Computed values

an antipolar o-Hf0.5Zr0.5O2 (001) film (Pbca, freestanding, 6 cation layers thick) (Miller indices for a 10.0 × 5.2 × 5.1 Å cell, alternating Hf and Zr planes, unpassivated, 2 Y_Hf + 1 V_O per 53 Å² cell, dopants in the subsurface cation layer) was studied in one-shot HSE06 on r2SCAN+rVV10 orbitals and geometries (remark: the same calculation in r2SCAN+rVV10 missed its lab check; includes a lasting rearrangement of the host; includes a rearrangement of a face with the dopants in the middle), where its segregation energy from the film's middle (negative if favorable) equals -0.507 eV per Y.